Computed values

Ta2LiAgS6 in Cmmm, no. 65 by DFT (LDA) → DOS within ~0.2 eV of EF 0.232 states/eV per atom
NaSb2NbO6 in P4mm, no. 99 by PBE+D3(BJ) → ΔEf -1.73 eV atom⁻¹